4H-SiC (P6₃mc), chlorine atom occupying a carbon lattice site adjacent to a vanadium atom occupying a silicon lattice site, 4H polytype, charge -1, spin 3/2, on the hexagonal site of C and the hexagonal site of Si, about Cs symmetry, nucleus: Cl with 2 Si at 2.19 to 2.20 Å and 1 V at 2.34 Å, part of the defect, 2.34 Å from the atom with the most spin by DD-PBE0 on HSE06 geometries (remark: the isotropic part lacks core polarization) => isotropic ³⁵Cl hyperfine coupling a 6.68 MHz, axial ³⁵Cl hyperfine coupling b (A∥ = a + 2b) 0.67 MHz
bare Al(111) surface, reaction SiH4 → SiH3* + H* (dissociative adsorption), 1.10 nm² supercell by RPBE//r²SCAN+rVV10 (remark: r2SCAN+rVV10 missed its lab check on barriers; a barrierless path may exist; a higher saddle may lie on the way) => activation barrier (from the adsorbed state) 0.88 eV, transition-state energy (relative to the separated reactants) 0.96 eV, reverse barrier 0.40 eV, overall barrier (largest rise from any state to a later one) 0.96 eV
one O atom interacting with a free-standing 1H-WSe₂ monolayer containing one V_Se on its top face, landing site when arriving from above by HSE06-D3(BJ) on r²SCAN+rVV10 geometries => calculated gap between the filled and empty levels at Γ (in a periodic sheet of 80 atoms) 2.00 eV
SiH₂I₂* → SiH₂I* + I* step on Si-terminated TaSi₂(10-12) at a CH₃ precoverage of 7.9 nm⁻², supercell area of 1.53 nm² by RPBE//rev-vdW-DF2 (remark: the surface itself rearranges; an adsorbed state may be short-lived; it may split as it lands; the layer has a lower arrangement that the search missed; a lower path, on which other bonds change too, may exist; the barrier may be too low, as DFT didn't follow the whole path; the reactant is unbound in this method, so this means little) => activation barrier from the adsorbed reactant 2.65 eV
MgZnO₂(Pmc21):Ce_Mg 12.5%, 2.6×10²¹ cm⁻³, ordered alloy, neutral dopants in a periodic supercell, undoped r2SCAN lattice parameters, without SOC by r2SCAN (remark: not checked against measurements; the mass is rough, as the band is strongly mixed) => band velocity relative to the undoped band's (corrected for the array's band folding, at the Fermi surface) 0.85
baddeleyite-type HfO₂, barium atom occupying a hafnium lattice site adjacent to an interstitial copper atom, charge +1, spin 1, about C1 symmetry, nucleus: Ba with 8 O at 2.38 to 3.25 Å, part of the defect, 3.16 Å from the atom with the most spin by DD-PBE0 on HSE06 geometries => quadrupole coupling eQVzz/h of ¹³⁷Ba -125 MHz, net spin on the atom (in its Voronoi cell) 0.023 electrons
non-crystalline SiO₂ carrying 4.1 fluorine atoms per nm² of surface, Si atom (bonded to 3 O and C) of intact adsorbed (3-aminopropyl)triethoxysilane, adsorbed at an areal density of 0.69/nm² by r²SCAN+rVV10 (remark: one small patch, and a learned potential made the glass; the surface is metastable, as it has a lower form) => shortest bond length Si-O 1.63 Å, longest bond length Si-O 1.64 Å, bond length Si-C 1.85 Å, height above the adsorbate-free surface's top heavy atom 0.9 Å
V at the Cu(111)/3C-SiC(111) coincidence interface with Si-terminated SiC, one impurity atom per 0.72 nm², near-coincidence match of 13:9 surface cells, in-plane rotation 13.9°, misfit accommodated by straining SiC -1.4% and -1.4% by r2SCAN (remark: not checked against measurements; an idealized interface, with no sites tried inside the SiC; the conductor would break within itself first; includes a transfer of charge that parted faces wouldn't have) => free-surface segregation energy from a substitutional site in bulk Cu (negative if bound) (solute on the SiC fracture surface) -0.70 eV
wurtzite-structure Al₀.₆₇Sc₀.₃₃N containing 4.17 at.% calcium and 4.17 at.% titanium relative to total cations, σ = 0, Al₂₈Sc₁₆Ti₂Ca₂N₄₈ SQS (one configuration), homogeneous P reversal, wurtzite → h-BN-like → inverted wurtzite by HSE06 on r²SCAN+rVV10 geometries => calculated band gap (at the transition state) 2.48 eV
gas-phase dissociative ionization e⁻ + As(SMe)3 → As(SMe)2 + SMe⁺ (rearranged) + 2 e⁻ by ωB97M-V//ωB97X-D3(BJ) (remark: not checked against measurements) => thermochemical threshold energy at 0 K 10.29 eV
beta-Ga₂O₃(010) bearing 2.9 terminal F/nm² and 8.7 bridging F/nm² after fluorination, etch step *GaF2 + HCl(g) → *GaF2-Cl + H (on 1 O) (HCl splitting its H-Cl bond), at a site with one Ga that starts bonded to F at 1.75, F at 1.99, O at 1.87, O at 1.87 and O at 2.05 Å, 1.37 nm² cell by transition-state theory on HSE06-D3(BJ)//r²SCAN+rVV10 (remark: not checked against measurements; the surface is metastable, as it has a lower form) => log10 of the rate of crossing the barrier in s⁻¹ (from the gas at 1 Torr, per free site, 25 °C) 3.9, log10 of the rate of crossing the barrier in s⁻¹ (from the gas at 1 Torr, per free site, 250 °C) 3.1, log10 of the rate of crossing the barrier in s⁻¹ (from the gas at 1 Torr, per free site, 600 °C) 2.8, log10 of the rate constant of crossing the barrier in s⁻¹ (from the adsorbed state, 25 °C) 4.5, log10 of the rate constant of crossing the barrier in s⁻¹ (from the adsorbed state, 250 °C) 7.9, log10 of the rate constant of crossing the barrier in s⁻¹ (from the adsorbed state, 600 °C) 9.8
gaseous NbCl5(C2H4), name: pentachloro(ethylene)niobium by binary-encounter-Bethe (BEB) theory on Hartree-Fock orbitals with an ωB97M-V threshold (remark: not checked against measurements) => electron-impact ionization rate coefficient (Maxwellian electrons, kT = 2 eV) 3.1e-16 m³/s, electron-impact ionization rate coefficient (Maxwellian electrons, kT = 3 eV) 3.3e-15 m³/s, electron-impact ionization rate coefficient (Maxwellian electrons, kT = 5 eV) 2.6e-14 m³/s, electron-impact ionization rate coefficient (Maxwellian electrons, kT = 10 eV) 1.5e-13 m³/s